Simulation summary

Within PBEsol, ZrWN2 (R-3m) is found to have an average volume per atom of 10.8 Å^3/atom.